1. amorphous InGaZnO4, In atom (bonded to 4 O and 1 H; to 5 O without the defect; 2.19 Å from the defect) at an O vacancy holding two H (charge 0; as two H on metals; the missing O was bonded to 1 In, 1 Ga and 1 Zn; nearest metals Ga at 1.8 Å, Zn at 2.2 Å, In at 2.3 Å, Zn at 2.8 Å and Ga at 3.6 Å): DFT (r2SCAN) (remark: such values missed their lab check, which had only other elements; a learned potential made the glass; includes a lasting rearrangement of the glass) ¹¹⁵In nuclear quadrupole coupling constant (C_Q) -362 MHz, quadrupolar asymmetry parameter ηQ 0.39
2. cubic Sc₂O₃, molybdenum incorporated on the scandium sublattice, substitutional site 8a, coordination number 6 with O ligands, mean bond length at the site 2.12 Å: hybrid DFT (HSE06) emission FWHM at 300 K for electron capture in charge state +2 0.71 eV
3. Si-I, carbon–gallium defect pair (Cᵢ–Ga(Si)), total spin moment of 0 μB in the +1 charge state and 1 μB in the 0 charge state, with a metastable structure in the 0 charge state: HISS (remark: it has rearranged away from the named sites; this method missed its lab check) (+1/0) defect level above the top of the valence band 1.14 eV, donor ionization energy (+1/0) 0.28 eV
4. Ta(CH₃)₂Cl₂(ads) → Ta(CH₃)₂Cl(ads) + Cl(ads) on Al-terminated Al₃Ta(110): RPBE//rev-vdW-DF2 activation energy (Ea) relative to the adsorbed reactant state 0.45 eV